DFT (PBEsol) run on In4AlP3Sb2 (space group I-4m2) (remark: doubtful: the gap is so narrow that the bands may be inverted) finished: electron effective mass m* = 0.03 m₀
DFT (PBEsol) run on Cs2CdSnTe4 (space group I-42m) finished: electron effective mass m* = 0.35 m₀
MGGAC run on AgSnCl3 (space group R-3) finished: electron effective mass m* = 0.72 m₀
SCAN+rVV10 run on LiCuAl2Se4 (space group I-42m) finished: electron effective mass m* = 0.21 m₀
DFT-LDA run on In2SiS3 (space group P-1) finished: electron effective mass m* = 0.41 m₀
DFT (r2SCAN) run on Sc2C3N6 (space group R32) (remark: doubtful) finished: electron effective mass m* = 0.97 m₀
DFT (r2SCAN) run on Be6Hg2MgZn3Te12 (space group Cm) (remark: doubtful) finished: electron effective mass m* = 0.39 m₀
PBEsol+D3(BJ) run on NaHClBr (space group Cm) finished: electron effective mass m* = 0.81 m₀